Computed values

1. single Cu atom adsorbed at the B step edge (triangular microfacet) of Rh(111): transition-state theory on PBEsol (remark: the same calculation in r2SCAN+rVV10 missed its lab check on barriers; only a scale, as the barrier is under 3 kT) single-path rate of terrace migration by hopping at 250 °C 1.1e+11 s⁻¹, single-path rate of terrace migration by hopping at 400 °C 2.1e+11 s⁻¹
2. a single Cu adatom at a close-packed step, with Ag in every second site of its edge, of Cu(100): transition-state theory on r²SCAN+rVV10 (remark: this method missed its lab check on barriers; the adatom is metastable, as it's lower once it enters or rearranges the surface; the added element's arrangement is assumed) single-path rate of terrace migration by hopping at 25 °C 110 s⁻¹, single-path rate of terrace migration by hopping at 100 °C 14000 s⁻¹, single-path rate of terrace migration by hopping at 250 °C 3.7e+06 s⁻¹, single-path rate of terrace migration by hopping at 400 °C 8e+07 s⁻¹